{"formula": "monoclinic ordered Cs₀.₅K₀.₅BeBr₃", "sg": "Cm", "xc": "HSE06", "highest Γ-point phonon frequency of the simulation cell [cm⁻¹]": 545.8, "CsBeBr₃–KBeBr₃ mixing energy (Cmc21 endmembers as reference) [meV/atom]": 2.253}
{"formula": "corundum-type vanadium trioxide", "sg": "R3̄c", "xc": "r2SCAN", "remark": "doubtful: the result may have an error that comes from the set-up or the analysis", "highest Γ-point phonon frequency of the simulation cell [cm⁻¹]": 570.0}
{"formula": "orthorhombic iron palladium boride Fe₃PdB₂", "sg": "Fmm2", "xc": "PET-OMat-S (machine-learned potential)", "highest Γ-point phonon frequency of the simulation cell [cm⁻¹]": 493.0}
{"formula": "tetragonal ordered Cs₀.₅K₀.₂₅Rb₀.₂₅CaSb", "sg": "I4mm", "xc": "PBEsol", "highest Γ-point phonon frequency of the simulation cell [cm⁻¹]": 222.0, "CsRbCa₂Sb₂–CsKCa₂Sb₂ mixing energy (P4mm endmembers as reference) [meV/atom]": 0.098, "shear modulus (VRH average) [GPa]": 8.95, "Young's modulus E in the Hill approximation [GPa]": 23.21, "polycrystalline Poisson's ratio ν (Hill average)": 0.296, "polycrystalline longitudinal sound velocity [km/s]": 2.949}
{"formula": "sphalerite-type cadmium(II) selenide", "expt.": "CdSe (P63mc): Poisson's ratio 0.37, longitudinal speed of sound 3.63 km/s, transverse speed of sound 1.54 km/s (single crystal, 300 K, piezoelectrically active shear mode), Debye temperature 180 K", "xc": "PBEsol", "highest Γ-point phonon frequency of the simulation cell [cm⁻¹]": 182.7, "polycrystalline Poisson's ratio ν (Hill average)": 0.366, "polycrystalline longitudinal sound velocity [km/s]": 3.598, "S-wave velocity of the polycrystalline material [km/s]": 1.653, "θD from the mean sound velocity [K]": 182.1}
{"formula": "tetragonal ordered Mg₀.₅Cd₀.₅Se", "sg": "I4₁/amd", "xc": "r2SCAN", "highest Γ-point phonon frequency of the simulation cell [cm⁻¹]": 214.7}
{"formula": "ScGe2SbSeS4", "sg": "Cm", "xc": "PET-OMat-S (machine-learned potential)", "highest Γ-point phonon frequency of the simulation cell [cm⁻¹]": 297.3}
{"formula": "monoclinic S1 Te1 W1", "sg": "Pm", "xc": "PET-OMAD-S+D3(BJ) (machine-learned potential)", "highest Γ-point phonon frequency of the simulation cell [cm⁻¹]": 398.0}
{"formula": "Ag2LiAsTeSe3", "sg": "P1", "xc": "r2SCAN", "highest Γ-point phonon frequency of the simulation cell [cm⁻¹]": 363.8, "Ag₂LiAsSe₄–Ag₂LiAsTe₄ mixing energy (I4̄ endmembers as reference) [meV/atom]": 0.002}
{"formula": "monoclinic AlNbO₄ (aluminium niobate)", "sg": "P2/c", "xc": "HSE06", "highest Γ-point phonon frequency of the simulation cell [cm⁻¹]": 861.7}
{"formula": "monoclinic InSe (indium(II) selenide)", "sg": "C2/m", "xc": "rVV10", "highest Γ-point phonon frequency of the simulation cell [cm⁻¹]": 211.9}
{"formula": "triclinic Al1 Na1 P2 S5 Se1", "sg": "P1", "xc": "r2SCAN+D3(BJ)", "highest Γ-point phonon frequency of the simulation cell [cm⁻¹]": 563.2, "NaAlP₂Se₆–NaAlP₂S₆ mixing energy (C2 endmembers as reference) [meV/atom]": 3.691}